Crystal, Functional, Remark, Result
gas-phase reaction SiHCl3 + (CH3)2NNH2 → SiCl3NHN(CH3)2 + H2, ωB97M-V//ωB97X-D3(BJ), -, reaction enthalpy at 298 K -69.7 kJ/mol; Gibbs energy of reaction at 100 °C and 1 bar -49.5 kJ/mol; Gibbs energy of reaction at 200 °C and 1 bar -43.7 kJ/mol; Gibbs energy of reaction at 300 °C and 1 bar -38.2 kJ/mol; Gibbs energy of reaction at 400 °C and 1 bar -32.8 kJ/mol
gas-phase reaction GaH2(iPr) → GaH + C3H8, CCSD(T)//PBE0-D3(BJ), not checked against measurements, reaction enthalpy at 298 K 31.7 kJ/mol